Calculated properties

PBEsol run on Sc3Ir2Co (space group Cmmm), (010) surface, 20.1 Å film finished: surface energy = 2.0 J/m²
rVV10 run on Cu2CrS4 (copper chromium sulfide) (space group P-42m) finished: volume = 20 Å³ per atom
PBEsol+D3(BJ) run on As2SSe2 (space group R-3m), ultrathin sheet, 1-layer slab finished: formation energy = -0.1 eV per atom
r²SCAN+SOC run on MAX-phase Ti2AlN, substitutional arsenic on the aluminum site, substitution level 1/8 finished: substitution energy = -0.1 eV